Simulation summary

When ZnHfRuO6 in Pbcn is calculated with r2SCAN+rVV10, the magnetic moment is 0.22 μB per atom.
When trigonal Hf$_{4}$Fe$_{7}$Co intermetallic in No. 164 is calculated with DFT-r2SCAN, the magnetic moment is 1.22 μB per atom.
When monoclinic K$_{3}$Sr$_{5}$Nb$_{4}$V$_{4}$O$_{24}$ in No. 5 is calculated with DFT-r2SCAN, the magnetic moment is 0.00 μB per atom.
We ran r2SCAN+U on orthorhombic NaNiO$_{2}$ (sodium nickel dioxide) in No. 33 and found that its magnetic moment is 0.00 μB per atom.
When orthorhombic NbRhGe (niobium rhodium germanide) in No. 62 is calculated with DFT-r2SCAN, the magnetic moment is 0.00 μB per atom.
When Pt4CuSb3 in Ibam is calculated with r2SCAN+rVV10, the magnetic moment is 0.00 μB per atom.
When MnGeO2(BO3) in P21/c is calculated with r2SCAN+U, the magnetic moment is 0.50 μB per atom.
We ran DFT-r2SCAN on tetragonal K$_{2}$O (dipotassium monoxide) in No. 129 and found that its magnetic moment is 0.00 μB per atom.
We ran DFT-r2SCAN on trigonal V$_{2}$Mn$_{3}$Al intermetallic in No. 164 and found that its magnetic moment is 0.68 μB per atom.
When orthorhombic TiV$_{5}$Ga$_{2}$ intermetallic in No. 47 is calculated with DFT-r2SCAN, the magnetic moment is 0.00 μB per atom.
When InAlS2 in I-4m2 is calculated with rev-vdW-DF2, the magnetic moment is 0.00 μB per atom.
When CoGaB in P21/m is calculated with DFT-r2SCAN, the magnetic moment is 0.00 μB per atom.
We ran DFT-r2SCAN on Mg2AsBr in I-42d and found that its magnetic moment is 0.00 μB per atom.
When trigonal BeAl$_{2}$O$_{4}$ (beryllium aluminium oxide) in No. 164 is calculated with DFT-r2SCAN, the magnetic moment is 0.00 μB per atom.
We ran DFT-r2SCAN on orthorhombic TiCrB$_{4}$ (titanium chromium boride) in No. 55 and found that its magnetic moment is 0.00 μB per atom.
We ran r2SCAN+rVV10 on orthorhombic Al$_{2}$Te$_{2}$S in No. 44 and found that its magnetic moment is 0.00 μB per atom.
When NbCoPd4 in P4/nmm is calculated with DFT-r2SCAN (remark: the magnetic order is undecided), the magnetic moment is 0.00 μB per atom.
When rhombohedral Hg$_{2}$CdO$_{2}$ (mercury cadmium oxide) in No. 166 is calculated with DFT-r2SCAN, the magnetic moment is 0.00 μB per atom.
We ran r2SCAN+U on triclinic Mn$_{2}$WO$_{5}$ (manganese tungsten oxide) in No. 1 and found that its magnetic moment is 0.00 μB per atom.
We ran DFT-r2SCAN on orthorhombic Mo$_{2}$PdCu intermetallic in No. 51 and found that its magnetic moment is 0.00 μB per atom.
We ran r2SCAN+rVV10 on orthorhombic Na$_{2}$CdGeS$_{4}$ in No. 31 and found that its magnetic moment is 0.00 μB per atom.
When hexagonal Ti$_{3}$Cr$_{3}$GaGe$_{2}$ (titanium chromium gallium germanide) in No. 189 is calculated with DFT-r2SCAN, the magnetic moment is 0.52 μB per atom.
We ran DFT-r2SCAN on orthorhombic Ba$_{2}$Zn$_{3}$Se$_{5}$ (barium zinc selenide) in No. 36 and found that its magnetic moment is 0.00 μB per atom.
We ran DFT-r2SCAN on La5PtGa3P in Imm2 (remark: the magnetic order is undecided) and found that its magnetic moment is 0.08 μB per atom.
We ran DFT-r2SCAN on orthorhombic SrCuC (strontium copper carbide) in No. 59 and found that its magnetic moment is 0.00 μB per atom.
When triclinic Sc$_{3}$Zr$_{5}$Si$_{3}$P$_{5}$S$_{32}$Cl$_{2}$ in No. 1 is calculated with r2SCAN+rVV10, the magnetic moment is 0.00 μB per atom.
When cubic Pt$_{8}$Si$_{3}$ (platinum silicide) in No. 221 is calculated with DFT-r2SCAN, the magnetic moment is 0.00 μB per atom.
When trigonal CaMgFe$_{4}$O$_{8}$ (calcium magnesium iron oxide) in No. 162 is calculated with DFT-HSE06, the magnetic moment is 0.00 μB per atom.
When orthorhombic Ti$_{2}$RuO$_{5}$ (titanium ruthenium oxide) in No. 47 is calculated with r2SCAN+U (remark: the magnetic order is undecided), the magnetic moment is 0.18 μB per atom.
We ran HSEsol on monoclinic K$_{2}$ZnSb$_{2}$Te$_{5}$ in No. 11 and found that its magnetic moment is 0.00 μB per atom.
We ran r2SCAN+rVV10 on orthorhombic Sn$_{3}$SiO$_{5}$ in No. 57 and found that its magnetic moment is 0.00 μB per atom.
When orthorhombic YAl$_{3}$N$_{4}$ (yttrium aluminum nitride) in No. 29 is calculated with DFT-r2SCAN, the magnetic moment is 0.00 μB per atom.